With PET-OMAD-S (machine-learned potential), we obtain for Ca3Ag in Pm-3m (remark: doubtful: the cell and its end members may not have kept one structure) an enthalpy of mixing ΔH_mix with respect to pure Fm-3m calcium and Fm-3m silver of -17.64 meV atom⁻¹.